Simulation summary

* InGaZnO4 (amorphous, quench rate = 270 K/ps), Ga atom (with a share of the trapped electrons; neighbours O at 1.87, 1.91 and 1.91 Å; nearest metal In at 2.88 Å; 1.59 Å from the defect) at an O vacancy (charge 0; the missing O was bonded to 2 In, 1 Ga and 1 Zn; nearest metals Ga at 1.6 Å, In at 1.9 Å, Zn at 2.0 Å, In at 2.3 Å and In at 3.6 Å): r2SCAN ΔSCF (remark: not checked against measurements; a learned potential made the glass) Ga 2p core-level shift (CLS) from the mean Ga binding energy in the pristine film -0.58 eV